Computed values

c-In2O3, hafnium–magnesium complex (Hf(In)–Mg(In)), charge +1, spin 1/2, on the In site with 6 O at a mean 2.18 Å and the In site with 6 O at a mean 2.19 Å, about C1 symmetry, nucleus: Mg with 6 O at 2.12 to 2.20 Å, part of the defect, 2.18 Å from the atom with the most spin
functional: HSE06
remark: the isotropic part lacks core polarization
principal ²⁵Mg hyperfine value (smallest in size): 1.57 MHz
principal ²⁵Mg hyperfine value (middle in size): 2.25 MHz
principal ²⁵Mg hyperfine value (largest in size): 2.25 MHz

MgO, magnesium-site silver, charge +2, spin 1/2, about D4h symmetry, nucleus: Mg with 6 O at 2.05 to 2.17 Å, 3.03 Å from the atom with the most spin, mean of 8 alike
functional: HSE06
remark: the isotropic part lacks core polarization
principal ²⁵Mg hyperfine value (smallest in size): 0.56 MHz
principal ²⁵Mg hyperfine value (middle in size): 0.78 MHz
principal ²⁵Mg hyperfine value (largest in size): 0.89 MHz